Calculated properties

When neutral Ga on the Te site (Ga_Te) (next to 3 Ga) in InGa₃Te₂Se₂ [P3m1] (32-atom host supercell) is calculated with PBE+D3(BJ), the average outward movement of the atoms coordinating the defect site is 0.014 angstrom and the maximum atomic displacement in the host lattice is 0.078 angstrom. When a neutral Si monovacancy (V_Si) (site 1 of 2) in 6R-calcium disilicide [R-3m] (24-atom host supercell) is calculated with DFT (r2SCAN), the average outward movement of the atoms coordinating the defect site is -0.353 angstrom and the maximum atomic displacement in the host lattice is 0.399 angstrom. We ran DFT-PBEsol on a neutral Ge monovacancy (V_Ge) in Co₄GeSi₃ [R3] (32-atom host supercell) and found that its average outward movement of the atoms coordinating the defect site is -0.046 angstrom and its maximum atomic displacement in the host lattice is 0.113 angstrom. We ran DFT-PBE on neutral N on the Si site (N_Si) in beta-silicon nitride [P6₃/m] (28-atom host supercell) and found that its average outward movement of the atoms coordinating the defect site is -0.025 angstrom and its maximum atomic displacement in the host lattice is 0.230 angstrom.